Simulation summary

Q: What does hybrid DFT (HSE06) give for Ge1 Te4 Zn2 in I-42m, #121 (+1.5% uniaxial strain along [100])?
A: The frequency of the lowest Γ-point optical mode (negative values denote imaginary frequencies) is 54.86 cm-1.

Task: estimate the r2SCAN+rVV10 result for N1 V6 in P-31m, #162 (on the lattice of Mn6N).
Answer: computed bandgap energy 0.00 eV

Q: What does PET-OMAD-S (machine-learned potential) give for Al2 K1 Rb1 Te4 in P2/m, #10 (remark: without LO-TO splitting)?
A: The highest-frequency Γ mode without LO–TO splitting is 359 cm-1.

Q: What does hybrid DFT (HSE06) give for HgInSbSe in R3m (remark: doubtful: it includes the strain energy of another functional's geometry)?
A: The formation enthalpy is -0.29 eV atom⁻¹.

Q: What does MS2 give for Al2 Ni1 Ti1 in Cmcm, #63?
A: The DOS within ~0.2 eV of EF is 0.534 states/eV per atom.

Task: estimate the optB88-vdW result for AuSb in I4/mmm.
Answer: formation enthalpy -0.03 eV atom⁻¹

Task: estimate the DFT (r2SCAN) result for Br6 Cd1 Si1 in R-3, #148.
Answer: atomic volume 27.3 Å³/atom

Q: What does PET-MAD-S 1.6 (machine-learned potential) give for BaCaCdAs2 in Cmc21?
A: The bulk modulus B is 43 GPa.